r2SCAN meta-GGA gives RuPt in R-3m (-0.5% biaxial strain in the (0001) plane) (remark: without LO-TO splitting) a highest phonon wavenumber at q = 0 (without LO–TO splitting) of 211 cm^-1.
DFT (PBE) predicts that PdNi in Pm$\bar{3}$m, No. 221 (remark: without LO-TO splitting) has a highest phonon wavenumber at q = 0 (without LO–TO splitting) of 208 cm^-1.
PBE+D4 gives GaAl$_5$As$_6$ in Pmm2, No. 25 (+3% equibiaxial strain in (001), other strain components zero) a direction-averaged hole mass m$_h$ (harmonic mean) of 0.154 m_e.
r2SCAN meta-GGA predicts that Rb3Fe2F7 in I4/mmm has a largest atomic spin magnetic moment of 3.670 μ_B.